DFT results

Task: estimate the r2SCAN meta-GGA result for cubic Rb₂CuInCl₆ in Fm3̄m, no. 225.
Answer: electronic dielectric permittivity ε_el (r2SCAN meta-GGA) 5.09

Q: What does r2SCAN meta-GGA give for orthorhombic osmium tetrafluoride in Fdd2, no. 43?
A: The atomic volume is 13 Å³/atom.

Q: What does DFT (PBEsol) give for monoclinic CoNi₁₁In₆ in Cm, no. 8?
A: The net magnetic moment μ is 0.0 μ_B/atom.

Task: estimate the r2SCAN meta-GGA result for rhombohedral Mn₃Rh₄Te in R3̄m, no. 166.
Answer: density 9.79 g/cm³, ΔE vs. competing phases 2 meV per atom, atomisation energy per atom 4.63 eV/atom and total DOS at the Fermi energy 0.27 per eV per atom